First-principles data

Calculations on the (110) surface of Li2HgHfF8 (I-4) with r²SCAN (remark: may be polar) yield a surface formation energy of 0.76 J/m^2.
With r2SCAN+rVV10, we obtain for the (001) surface of Cd2InSb5 (C2/m) a surface formation energy of 0.49 J/m^2.
Calculations on LaRhI(0001) (No. 164) with r2SCAN+rVV10 yield a surface formation energy of 0.11 J/m^2.
With r²SCAN, we obtain for the (10-11) surface of Co4AlSi3 (R3) a surface formation energy of 2.09 J/m^2.
With r²SCAN, we obtain for K3BaPt8(10-11) (No. 160) a surface formation energy of 1.11 J/m^2.
Calculations on Y2Zr3Ge4(001) (No. 62) with r2SCAN+rVV10 yield a surface formation energy of 1.77 J/m^2.
Calculations on ScZr2Sb(001) (No. 82) with r²SCAN yield a surface formation energy of 1.39 J/m^2.
With r²SCAN, we obtain for HfNbGe(112) (No. 139) a surface formation energy of 1.95 J/m^2.